- reactant complex (RC) for the ligand-exchange reaction Ta(CH3)2Br3 + Al(CH3)3 → Ta(CH3)3Br2 + Al(CH3)2Br in the gas phase, spin-zero state: ωB97M-V//ωB97X-D3(BJ) (remark: not checked against measurements) H(298 K) − ΣH(free reactants, 298 K) -31.1 kJ mol⁻¹
- intermediate of the gas-phase ligand exchange NiCp(NO) + Al(CH3)3 → Ni(CH3)(NO) + Al(CH3)2Cp, 2S+1 = 1, both reactant-side and product-side bonds present: PW6B95-D3(BJ)//ωB97X-D3(BJ) (remark: not checked against measurements; spin-contaminated) H(298 K) − ΣH(free reactants, 298 K) 3.3 kJ mol⁻¹
- precursor complex of the gas-phase proton-transfer ligand exchange Co(acac)2 + (CH3)3CNH2 → Co((CH3)3CNH)(acac) + Hacac, quartet; Hacac: acetylacetone (enol), acac: acetylacetonate: PW6B95-D3(BJ)//ωB97X-D3(BJ) (remark: not checked against measurements) H(298 K) − ΣH(free reactants, 298 K) -55.4 kJ mol⁻¹
- post-reaction complex of the ligand exchange In(CH3)Cl2 + Al(CH3)3 → In(CH3)2Cl + Al(CH3)2Cl in the gas phase, spin-zero state: PW6B95-D3(BJ)//ωB97X-D3(BJ) (remark: not checked against measurements) H(298 K) − ΣH(free reactants, 298 K) -175.5 kJ mol⁻¹
- reactant complex of the gas-phase abstraction Ni(dmap)2 + OH → Ni(CH3N(CH2)CH2CH(CH3)O)(dmap) + H2O, doublet; dmap: 1-dimethylamino-2-propoxide: PBE0-D3(BJ)//ωB97X-D3(BJ) (remark: not checked against measurements) H(298 K) − ΣH(free reactants, 298 K) -140.4 kJ mol⁻¹
- post-reaction complex of the ligand exchange AlF3 + SiH(CH3)3 → AlHF2 + SiF(CH3)3 in the gas phase, spin-zero state: ωB97M-V//ωB97X-D3(BJ) (remark: not checked against measurements) H(298 K) − ΣH(free reactants, 298 K) -81.2 kJ mol⁻¹
- the reactant complex of the gas-phase protolysis Ir(Me-amd)(CO)2 + HI → IrI(CO)2 + HMe-amd, singlet; HMe-amd: N,N'-dimethylacetamidine, Me-amd: N,N'-dimethylacetamidinate: ωB97M-V//ωB97X-D3(BJ) (remark: not checked against measurements) H(298 K) − ΣH(free reactants, 298 K) -34.8 kJ mol⁻¹
- gas-phase adduct of Ta(OH)2Cl3 with H2O preceding protonolysis to Ta(OH)3Cl2 and HCl, spin-zero state: PBE0-D3(BJ)//ωB97X-D3(BJ) (remark: not checked against measurements) H(298 K) − ΣH(free reactants, 298 K) -69.6 kJ mol⁻¹